Calculated properties

WC (P-6m2), interstitial iron by optB86b-vdW on r²SCAN geometries (remark: not checked against measurements) => solution energy of Fe relative to bulk Fe 5.94 eV
W (Pm-3n), chromium at a substitutional site, lowest-energy inequivalent site by RPBE on r²SCAN geometries (remark: not checked against measurements) => solution energy of Cr relative to bulk Cr 0.29 eV
ZrB2 (P6/mmm), beryllium atom occupying a boron lattice site, rich limits from the elemental reference phases or the onset of spontaneous vacancy formation, neglecting secondary compound phases by RPBE on r²SCAN geometries (remark: not checked against measurements; may not be converged with the cell's size) => solution energy of Be under Zr-rich conditions, relative to bulk Be -0.67 eV, solution energy of Be under B-rich conditions, relative to bulk Be 0.83 eV
Ta2C (P-3m1), palladium atom occupying a carbon lattice site by RPBE on r²SCAN geometries (remark: not checked against measurements) => solution energy of Pd relative to bulk Pd and diamond 6.68 eV
Ti5Si3 (P6_3/mcm), vanadium atom occupying a silicon lattice site by DFT-r2SCAN (remark: not checked against measurements) => defect formation energy of dissolved V, chemical potentials fixed by bulk V and bulk Si 3.08 eV
additional W atom in F-doped silica glass (SiOF) with 7% F, q = +1 e, Fermi level in mid-gap, arithmetic mean over the global-minimum sites of the cells by HSE06 on r²SCAN geometries (remark: not checked against measurements; the glass is a bond-switching model) => solution energy referenced to the isolated W atom -1.76 eV
HfC (Fm-3m), silicon atom occupying a hafnium lattice site by DFT-r2SCAN (remark: not checked against measurements) => defect formation energy of dissolved Si, chemical potentials fixed by bulk Si and bulk Hf 5.80 eV
Ti3SiC2 (P6_3/mmc), interstitial magnesium by optB86b-vdW on r²SCAN geometries (remark: not checked against measurements; a lower, disordered structure isn't counted; it pushes an atom of Si off its site) => solution energy of Mg relative to bulk Mg 2.67 eV
Ni3Si (Pm-3m), molybdenum atom occupying a silicon lattice site by RPBE on r²SCAN geometries (remark: not checked against measurements) => defect formation energy of dissolved Mo, chemical potentials fixed by bulk Mo and bulk Si 1.82 eV
amorphous TiO2, one N2 molecule, at one cell's lowest site, centred 2.24 Å from the nearest atom of the undisturbed glass, closest contact N to Ti 2.36 Å by r²SCAN on r²SCAN+rVV10 geometries (remark: not checked against measurements; a learned potential made the glass; bonds of the glass change) => solution energy (relative to the free gas, negative if bound) 1.61 eV
TaSi2 (P6222), Rh on Ta's site, rich limits set by the pure elements or spontaneous vacancies, ignoring other compounds by optB86b-vdW on r²SCAN geometries (remark: not checked against measurements) => solution energy of Rh under Ta-rich conditions, relative to bulk Rh 0.94 eV, solution energy of Rh under Si-rich conditions, relative to bulk Rh -0.42 eV
Ta5N6 (P6_3/mcm), antimony atom occupying a nitrogen lattice site by PBEsol on r²SCAN geometries (remark: not checked against measurements) => dissolution energy of Sb with bulk Sb and N2 as reference states 7.12 eV